Calculated properties

## cubic Ge (space group Fd-3m), P dopant on the Ge lattice site at the Shockley partial with 90° between its line and Burgers vector, Burgers vector 1/6⟨112⟩, line along ⟨110⟩, glide plane (111), core structure: glide set, with the double-period reconstruction, one defect per 16.1 Å of line
DFT-r2SCAN results
shortest interatomic distance to P at the core in charge state +1: 2.36 Å
Loewdin partial charge of the phosphorus atom at the dislocation core, for overall defect charge +1: 0.09 e
lowest-energy site to core center distance (q = +1): 4.5 Å
percentage excess in Voronoi volume, in the pristine core, at its preferred site in charge state +1: -5.8 %

## cubic Mo (space group Im-3m), substitutional P on the Mo site at the 1/2⟨111⟩ 71° mixed dislocation, dislocation with b = 1/2⟨111⟩ lying along ⟨111⟩ in the (110) slip plane, defect–image distance 8.1 Å along the line
DFT-PBEsol results
nearest-neighbor distance of P at the dislocation core: 2.37 Å
Löwdin charge on P at the dislocation core: -0.11 e
core-centre distance of the minimum-energy site: 1.3 Å
excess Voronoi volume of its most stable site in the clean dislocation core: -3.4 %

## hexagonal Ga1 N1 (space group P63mc), P substituting for N at a c-type threading screw dislocation (TSD), screw dislocation, b = [0001], line parallel to b, lowest-energy core configuration found, 1 defect per 10.4 Å of dislocation length
DFT-r2SCAN results
shortest interatomic distance from P in the bulk crystal (charge state 0): 2.2 Å
Löwdin charge of P in the bulk, charge state 0: -0.21 e
relaxation volume in the bulk, charge state 0: 14.3 Å^3

## hexagonal Hf (space group P63/mmc), P substituting for Hf at the I2 intrinsic stacking fault on (0001)
DFT-r2SCAN results
nearest-neighbour distance of P at the site closest to the fault plane: 3.02 Å
shortest bond length of P in the bulk-like region away from the fault: 3.045 Å
relaxation volume Ω_rel in the bulk-like region distant from the fault: -13.6 Å^3